formula; symmetry; case; functional; remark; result; experimental value
TaWS2Te2; Cm; sheet, 1 layer; vdW-DF-cx; doubtful; work function 5.6 eV; -
Ni2CoSi6; No. 164; substitutional zinc impurity at the nickel site (Zn(Ni)), 1 in every 8 substituted; GGA-PBEsol; -; "lattice constant a 3.796 Å; lattice constant c 9.387 Å; mean distance from the doped site to its 8 nearest neighbours 2.443 Å; change in volume per atom 2.323 %"; -
InGa2AlO6; R3; Pb substituting for In, 1 in 4; mBJ; -; "net spin moment of the cell 1 μB; largest spin moment on one atom 0.273 μB"; -
(100) MgSiO3 surface; No. 12; 15.6 Å thin film; PBE+D3(BJ); -; calculated smallest direct gap 3.150 eV; bulk MgSiO3 (enstatite, Pbca): band gap = 8.8 eV (300 K, normal-incidence specular reflectance)